Calculated properties

ordered Hg0.25Cd0.75Te [P-43m, No. 215] / r²SCAN / hole Fröhlich coupling constant: 0.83 / electron Fröhlich coupling constant: 0.30